La2TiRuO6 [P4/mmm] by PBE (remark: doubtful: it includes the strain energy of another functional's geometry) => E_form -2.56 eV/atom
HfZr2Se6 [P-3m1] by PBE => E_form -1.00 eV/atom
HfSnO4 [P21/c] by PBEsol => E_form -2.67 eV/atom
HfTi2CN2 [I4/mmm] by PBE (remark: doubtful: it includes the strain energy of another functional's geometry) => E_form -1.57 eV/atom